Computed values

When a surface Ir atom (bonded to 9 Ir, and to C of the adsorbate; 0.2 Å above the adsorbate-free surface's top heavy atom; one of 2 alike) beside intact adsorbed benzotriazole on pristine Ir(111) (coverage 0.98 per nm²) is calculated with RPBE ΔSCF on r2SCAN+rVV10 geometries (remark: its lab check passed, but had no case like this), the Ir 4f7/2 core-level binding energy (CLBE, Fermi-level reference, aligned to one measured peak) is 60.41 eV and the Ir 4f7/2 relative binding energy (substrate line set to zero) is -0.39 eV.